Within DFT-PBEsol, a SrMnF6(11-20) slab in R-3m, no. 166 (10.7 Å film) is found to have a net magnetization of 0.38 μ_B/atom.

CsMoO3 in P21/m, no. 11 was studied in DFT-r2SCAN, where its net magnetization equals 0.20 μ_B/atom.

Within DFT-PBEsol, zinc incorporated on the gallium sublattice (Zn_Ga) (site 1 of 3) in Ga3AlP2Sb2 in R3m, no. 160 (1 in 12) is found to have an average DOS within approximately ±0.4 eV of the Fermi level of 0.108 states/eV per atom.

a NpCu2Ge2(100) slab in I4/mmm, no. 139 (6.0 Å film) was studied in DFT (LDA) (remark: doubtful: it includes the strain energy of another functional's geometry), where its E_surf equals 1.85 J m⁻².